Q: What does HSE06 give for the (100) face of BaMgSnAs2 [Cmc21] (slab thickness = 9.1 Å)?
A: The electron affinity is 2.5 eV.

Task: estimate the r²SCAN+SOC result for Ba6IrO2 [C2/m].
Answer: density of states within about 0.4 eV of the Fermi level 0.660 states/eV per atom

Task: estimate the r2SCAN result for a Li substitutional on Si (Li(Si)) (site 2 of 3) in HP2-silicon(IV) sulfide [P21/c] (1 of 12 replaced).
Answer: net spin moment of the cell 1 μB and largest spin moment on one atom 0.302 μB

Task: estimate the r2SCAN result for a Sb substitutional on P (Sb(P)) in LaPS [Pnma] (1 of 8 replaced).
Answer: computed widest gap near the Fermi level 0.475 eV and computed gap between filled and empty levels 0.475 eV

Task: estimate the HISS result for Mo2SnS6 [P3m1].
Answer: computed widest gap near the Fermi level 0.669 eV and computed gap between filled and empty levels 0.669 eV

Task: estimate the optB88-vdW result for a neutral vacancy on the Mg sublattice (V(Mg)) in MgZrCu4 [F-43m] (24-atom cell, chemical potentials of the pure elements) (remark: doubtful: it includes the strain energy of another functional's geometry).
Answer: formation energy 1.8 eV

Task: estimate the r2SCAN result for strontium zirconium selenide (SrZrSe3) [Pnma].
Answer: volume 26 Å³/atom

Q: What does r2SCAN give for a neutral vacancy on the Sc sublattice (V(Sc)) in CaSc2Cu9 [C2/m] (supercell of 36 atoms)?
A: The mean outward shift of the defect site's first shell of neighbours is -0.018 Å and the largest shift of a host atom is 0.285 Å.

Task: estimate the LDA result for a neutral vacancy on the Mg sublattice (V(Mg)) in KNaMg2P2 [P4mm] (supercell of 24 atoms) (remark: doubtful).
Answer: net spin moment of the cell 0.220 μB and largest spin moment on one atom 0.032 μB

Task: estimate the HSE06 result for an Al substitutional on Sn (Al(Sn)) in copper zinc tin sulfide (Cu2ZnSnS4) [P-42c] (1 of 4 replaced) (remark: doubtful: it includes the strain energy of another functional's geometry).
Answer: substitution energy -1.2 eV

Task: estimate the HSE06 result for the (100) surface of Ba2Mn3As2O2 [I4/mmm] (7.8 Å film) (remark: not the ground state; doubtful).
Answer: work function 3.1 eV

Task: estimate the optB88-vdW result for Cd substituting for Ag in La2AgBi [P4/mmm] (1 in 8).
Answer: density of states within about 0.4 eV of the Fermi level 0.835 states/eV per atom

Task: estimate the HISS result for the (001) face of calcium metagermanate perovskite [Pnma] (slab thickness = 5.3 Å) (remark: doubtful: it includes the strain energy of another functional's geometry).
Answer: surface energy 1.0 J/m2

Q: What does PET-OMat-S (machine-learned potential) give for the (11-20) surface of Li2MgZnN2 [R3m] (8.7 Å film)?
A: The surface energy is 1.2 J/m2.

Q: What does HISS give for the (11-20) face of MgCd3STe3 [R3m] (slab thickness = 6.7 Å)?
A: The electron affinity is 3.4 eV.

Q: What does HSE06+D3 give for AsSe2 [C2/m]?
A: The lattice constant a is 14.99 Å, the lattice constant b is 3.829 Å, the lattice constant c is 5.713 Å, the density is 4.989 g/cm³, the mean distance to the nearest neighbour is 2.363 Å and the β of the conventional cell is 109.0 °.

Task: estimate the PBEsol result for the (001) face of AuAg3 [Cmcm] (slab thickness = 7.1 Å) (remark: doubtful: the k-mesh, or the interpolation on it, may be too coarse).
Answer: density of states within about 0.2 eV of the Fermi level 0.537 states/eV per atom

Q: What does HSE06 give for the (001) surface of Al12Si [Im-3] (7.6 Å film)?
A: The computed band gap is 0.0 eV.

Q: What does r²SCAN+D3(BJ) give for Pb substituting for Sb in SbAsS3 [Pnma] (1 in 8) (remark: doubtful: the cells may differ in a second way, such as a distortion that only some of them made, so their differences needn't come from the stated change)?
A: The substitution energy is -0.1 eV.

Task: estimate the MS-B86bl result for BaRuSbO6 [P312].
Answer: largest spin moment on one atom 1.986 μB

Q: What does TM give for the (11-20) face of Sc6TeO12 [R-3] (slab thickness = 9.2 Å)?
A: The ionization potential is 5.2 eV.

Task: estimate the LDA result for an ultrathin sheet of MgSnAt4 [C2/m] (2-layer slab).
Answer: ionization potential 5.4 eV

Task: estimate the r²SCAN+rVV10 result for CaGa2SiN4 [I-42m].
Answer: hole mass (harmonic mean over directions) 1.014 m_e

Q: What does LDA give for the (11-20) face of Ga2Al2P3As [P3m1] (slab thickness = 7.8 Å) (remark: doubtful: it includes the strain energy of another functional's geometry)?
A: The surface energy is 0.9 J/m2.